DFT results

When a S interstitial defect in Ti2N [P4_2/mnm, No. 136] (S_N plus the kicked-out N atom, p_H2S = p_H2 = 1 bar, competing compounds not considered) is calculated with PBEsol on rescaled r2SCAN geometries (remark: not checked against measurements; the lowest interstitial has a host atom off its site, which may take a high barrier to reach; in the undisturbed crystal it would dissolve less, bind to vacancies more strongly and perhaps move faster), the base-10 logarithm of the solid solubility of sulfur at 400 °C in atoms per matrix atom is -2.1 and the base-10 logarithm of the solid solubility of sulfur at 800 °C in atoms per matrix atom is -2.1.